rev-vdW-DF2 on r2SCAN+rVV10 geometries run on single Ti atom on S-deficient freestanding monolayer 1H-MoS2, one S atom removed from the top surface (remark: the same calculation in r2SCAN+rVV10 missed its lab check; the top is a crossing of two electronic states) finished: energy relative to the free atom (at the transition state for passing through) = -0.80 eV, energy relative to an adatom on the pristine sheet (at the transition state for passing through) = 1.92 eV
r2SCAN+rVV10 run on single boron atom on a perfect, unsupported hexagonal SiO2 double layer (remark: not checked against measurements; roughly relaxed, and needn't be a minimum or a saddle) finished: energy relative to the free atom (held at the neck of the widest channel) = -0.10 eV
r2SCAN+rVV10 run on one Sn atom on free-standing monolayer 1H-MoS2 with two S vacancies, one in each face and as close as they can be (remark: this method missed its lab check; the top is a crossing of two electronic states) finished: energy relative to the free atom (at the transition state for passing through) = 0.72 eV, energy relative to bulk Sn (at the transition state for passing through) = 4.11 eV, energy relative to an adatom on the pristine sheet (at the transition state for passing through) = 1.91 eV
r2SCAN+rVV10 run on one chlorine atom on defect-free free-standing single-layer hexagonal BN (remark: r2SCAN+rVV10 missed the one such barrier measured; bonds of the sheet break open) finished: energy relative to the free atom (at the transition state for passing through) = 8.76 eV, energy relative to ½ Cl2 (at the transition state for passing through) = 10.05 eV
r2SCAN+rVV10 run on single Ru atom on unsupported 1H-phase MoSe2 monolayer with a pore left by removing one Mo and its full shell of six Se (remark: this method missed its lab check; includes a lasting relaxation of the sheet; the empty opening is metastable) finished: energy relative to the free atom (at the transition state for passing through) = -6.04 eV, energy relative to bulk Ru (at the transition state for passing through) = 0.63 eV, energy relative to an adatom on the pristine sheet (at the transition state for passing through) = -3.57 eV
r2SCAN+rVV10 run on 1T-TiS2 monolayer, free-standing, with one top-side S point vacancy and one Ru atom (remark: this method missed its lab check) finished: energy relative to the free atom (at the transition state for passing through) = -3.31 eV, energy relative to bulk Ru (at the transition state for passing through) = 3.36 eV, energy relative to an adatom on the pristine sheet (at the transition state for passing through) = 1.64 eV
r2SCAN+rVV10 run on single selenium atom on an unsupported h-BN monolayer missing one nitrogen atom, the relaxed defect's two sides differ, and one is called the upper (remark: r2SCAN+rVV10 missed the one such barrier measured) finished: energy relative to the free atom (at the transition state for passing through) = -1.55 eV, energy relative to an adatom on the pristine sheet (at the transition state for passing through) = -1.10 eV
RPBE on r2SCAN+rVV10 geometries run on Y (single atom) / free-standing 1L h-BN with one V_N (remark: the same calculation in r2SCAN+rVV10 missed its lab check; a lower path may be missing) finished: energy relative to the free atom (at the transition state for passing through) = 1.32 eV, energy relative to an adatom on the pristine sheet (at the transition state for passing through) = 1.26 eV
RPBE on r2SCAN+rVV10 geometries run on Y single atom on pristine 1T-phase SnS2 monolayer, free-standing (remark: the same calculation in r2SCAN+rVV10 missed its lab check; a lower path may be missing; may not be converged) finished: energy relative to the free atom (at the transition state for passing through) = -3.54 eV
rev-vdW-DF2 on r2SCAN+rVV10 geometries run on lone Li adatom on a suspended 1H-MoS2 sheet, one layer thick, strained 2% in biaxial tension, with two nearest S vacancies on opposite surfaces (remark: the same calculation in r2SCAN+rVV10 missed its lab check; the path crosses beside the opening) finished: energy relative to the free atom (at the transition state for passing through) = 1.47 eV, energy relative to an adatom on the pristine sheet (at the transition state for passing through) = 3.50 eV
rev-vdW-DF2 on r2SCAN+rVV10 geometries run on one Cu atom on free-standing monolayer 1T-PtSe2 with one Pt vacancy (remark: the same calculation in r2SCAN+rVV10 missed its lab check; may not be converged) finished: energy relative to the free atom (at the transition state for passing through) = -1.97 eV, energy relative to an adatom on the pristine sheet (at the transition state for passing through) = -0.24 eV
r2SCAN+rVV10 run on 1T-PtSe2 monolayer, free-standing, with one top-side Se point vacancy and one Mo atom (remark: this method missed its lab check) finished: energy relative to the free atom (at the transition state for passing through) = -1.46 eV, energy relative to bulk Mo (at the transition state for passing through) = 4.53 eV, energy relative to an adatom on the pristine sheet (at the transition state for passing through) = 0.15 eV
HSE06+rVV10 on r2SCAN+rVV10 geometries run on 1T-PtSe2 monolayer, free-standing, with one top-side Se point vacancy and one Hf atom (remark: the same calculation in r2SCAN+rVV10 missed its lab check; may not be converged) finished: energy relative to the free atom (at the transition state for passing through) = -4.17 eV
rev-vdW-DF2 on r2SCAN+rVV10 geometries run on Bi adatom on freestanding 1T-PtSe2 (monolayer) with an isolated Pt vacancy (remark: the same calculation in r2SCAN+rVV10 missed its lab check) finished: energy relative to the free atom (at the transition state for passing through) = -0.81 eV, energy relative to an adatom on the pristine sheet (at the transition state for passing through) = 0.27 eV
r2SCAN+rVV10 run on W single atom + V_S(top) + V_S(bottom), nearest pair, in free-standing 1T-TiS2 monolayer (remark: this method missed its lab check; the empty opening is metastable) finished: energy relative to the free atom (at the transition state for passing through) = -3.96 eV, energy relative to bulk W (at the transition state for passing through) = 4.40 eV, energy relative to an adatom on the pristine sheet (at the transition state for passing through) = 1.45 eV
rev-vdW-DF2 on r2SCAN+rVV10 geometries run on single Cu atom on free-standing ML 1H-MoS2 with a pair of nearest-neighbour vacant S columns (remark: the same calculation in r2SCAN+rVV10 missed its lab check) finished: energy relative to the free atom (at the transition state for passing through) = -1.35 eV, energy relative to an adatom on the pristine sheet (at the transition state for passing through) = 0.01 eV